Calculated properties

* hexagonal Ba$_{5}$TeS$_{4}$ (P6$_{3}$/mmc, no. 194): r²SCAN+rVV10 mean atomic volume 34.7 Å³ per atom
* rhombohedral Ag$_{2}$GaIO$_{6}$ (R$\bar{3}$, no. 148): r²SCAN+rVV10 bulk modulus B 167 GPa
* Hf2TiO5 (Amm2): r²SCAN+U (remark: the magnetic order is undecided) net spin moment 0.11 Bohr magnetons per atom
* monoclinic nickel aluminum oxide (NiAlO$_{2}$) (C2/m, no. 12): DFT-HSE06 modulus of elasticity (HSE06) 229 GPa, modulus of rigidity from HSE06 89 GPa, B 177 GPa